First-principles data

Crystal  Symmetry  Theory  Remark  Excess enthalpy over a mechanical mixture of R3m Sc2Se2Te and R3m Sc2S2Te [meV per atom]
Sc4SeS3Te2  Cm  rVV10  -  6.482
Sc4Se3STe2  Cm  TM  doubtful: it includes the strain energy of another functional's geometry  4.182